First-principles data

Q: What does r2SCAN give for a neutral Nb vacancy in NbCoP in Pnma (Nb-rich)?
A: The formation energy is 1.95 eV.

Q: What does r2SCAN+rVV10 give for Va_Te (q = 0) in GaGeTe in R-3m (Te-rich)?
A: The formation energy is 2.74 eV.

Task: estimate the r2SCAN+U result for a neutral Mg vacancy in La2MgMnO6 in R-3 (Mg-rich).
Answer: formation energy 8.94 eV

Q: What does r2SCAN give for Va_S (q = 0) in pyrite-type ZnS2 (S-rich)?
A: The formation energy is 0.83 eV.

Q: What does r2SCAN give for a neutral Al vacancy in Mn4GaAl in P-1 (Al-rich)?
A: The formation energy is 1.82 eV.

Task: estimate the r2SCAN result for Va_Cr (q = 0) in CrK2O4 in Pnma (Cr-rich).
Answer: formation energy 10.24 eV

Q: What does r2SCAN+U give for Va_Sr (q = 0) in VSrO3 in P2_1/m (Sr-rich)?
A: The formation energy is 6.18 eV.

Task: estimate the r2SCAN result for Va_Ta (q = 0) in TaTi7C8 in Fm-3m (Ta-rich).
Answer: formation energy 6.76 eV

Task: estimate the r2SCAN result for a neutral Pd vacancy in LaPd2In in P63/mmc (Pd-rich).
Answer: formation energy 1.40 eV

Q: What does r2SCAN give for Va_Bi (q = 0) in NbBiBaO6 in P-31c (Bi-rich)?
A: The formation energy is 6.31 eV.

Task: estimate the r2SCAN result for Va_Fe (q = 0) in Fe3MnB4 in Pm (site 1a at 0.26 0 0.5, Fe-rich).
Answer: formation energy 1.79 eV

Q: What does r2SCAN give for Va_Co (q = 0) in Co5LaP3 in Cmcm (site 4a at 0 0 0, Co-rich)?
A: The formation energy is 0.69 eV.

Q: What does r2SCAN give for Va_O (q = 0) in ordered LiTa0.5Nb0.5O3 in P4mm (site 1a at 0 0 0.71, O-rich) (remark: Another defect let the crystal relax to a form that is 6 meV per atom lower, so the crystal is unstable at 0 K, and these numbers are for the undistorted form)?
A: The formation energy is 4.57 eV.

Q: What does r2SCAN give for Va_Au (q = 0) in ZnAuCu2Mg2Sc2 in P-4m2 (Au-rich)?
A: The formation energy is 2.08 eV.

Q: What does r2SCAN give for Va_Ta (q = 0) in Ta3B4 in Immm (site 2a at 0 0 0, Ta-rich)?
A: The formation energy is 2.36 eV.

Task: estimate the r2SCAN result for Va_Ba (q = 0) in AgBa in Pnma (Ba-rich).
Answer: formation energy 1.71 eV

Task: estimate the r2SCAN+U result for Va_O (q = 0) in beta-MnO2 in P4_2/mnm (O-rich).
Answer: formation energy 2.72 eV

Q: What does r2SCAN give for Va_As (q = 0) in HfAs2 in Pnma (site 4c at 0.12 0.25 0.46, As-rich)?
A: The formation energy is 0.84 eV.

Task: estimate the r2SCAN result for Va_Sr (q = 0) in ordered Ba0.75Sr0.25TiO3 in I4mm (Sr-rich).
Answer: formation energy 9.58 eV

Q: What does r2SCAN give for Va_O (q = 0) in In2SrO4 in Pnma (site 4c at 0.48 0.25 0.28, O-rich)?
A: The formation energy is 4.68 eV.

Task: estimate the r2SCAN result for a neutral Ni vacancy in δ-Ni2Al3 in P-3m1 (Ni-rich).
Answer: formation energy 2.14 eV

Task: estimate the r2SCAN result for Va_Ni (q = 0) in V2NiS4 in C2/m (Ni-rich).
Answer: formation energy 0.97 eV

Q: What does r2SCAN give for Va_Ti (q = 0) in Ti3O in P312 (site 6l at 0.33 0.01 0.58, Ti-rich)?
A: The formation energy is 2.90 eV.

Task: estimate the r2SCAN result for Va_In (q = 0) in In5RhNd in P4/mmm (site 1c at 0.5 0.5 0, In-rich).
Answer: formation energy 1.12 eV